compound & space group & method & result \\
\hline
Ca$_{2}$Ga$_{2}$Ge & C2/m & r2SCAN & average atomic basin volume of calcium from Bader analysis 15.2 Å3; average atomic basin volume of gallium from Bader analysis 28.3 Å3; average atomic basin volume of germanium from Bader analysis 27.8 Å3 \\
Yb4Bi3 & I-43d & r2SCAN+rVV10 & magnetization 0.048 T; spin polarization P at the Fermi energy -94 % \\
Rb3La2PaS6 & C2/m & r2SCAN+rVV10 & largest spin magnetic moment in an atom-centered sphere 1.11 μB \\
Ba$_{2}$Pt$_{4}$Ga$_{3}$Si & P$\bar{4}$m2 & r2SCAN & plasma energy ħω_p 4.14 eV; root-mean-square Fermi velocity 5.00 ×10⁵ m/s; ρ·λ 16.0 ×10⁻¹⁶ Ω m²; min. plasma freq. 2.06 eV; largest principal plasma frequency 4.85 eV; resistivity scaling figure of merit ρλ for the best axis 11.8 ×10⁻¹⁶ Ω m² \\